{"compound": "amorphous InGaZnO4 with a low mass density of 4.75 g cm⁻³", "system": "O atom (neighbours Ga at 1.90 Å (which has 4 O), In at 2.10 Å (4 O), In at 2.11 Å (4 O); 2.5 Å from the defect) at an O vacancy holding one H (charge +1; as H on metal; the missing O was bonded to 2 In and 1 Ga; nearest metals Ga at 1.9 Å, In at 2.1 Å, In at 2.5 Å, Ga at 3.3 Å and In at 3.7 Å)", "method": "LAK ΔSCF on r2SCAN geometries", "remark": "not checked against measurements; a learned potential made the glass; without the cell's charged background, about 0.2 eV higher per unit of positive charge", "O 1s core-level shift (CLS) from the mean O binding energy in the pristine film [eV]": 0.56}
{"compound": "octafluorocyclobutane adsorbed on dried amorphous SiO2, with strained, exposed Si and 1.4 free OH per nm²", "system": "undissociated, 0.69 molecules/nm²", "method": "rev-vdW-DF2//r2SCAN+rVV10", "remark": "the same calculation in r2SCAN+rVV10 missed its lab check; one small patch, and a learned potential made the glass; the surface is metastable, as it has a lower form", "E_ads (negative for stable adsorption) [eV]": -0.34}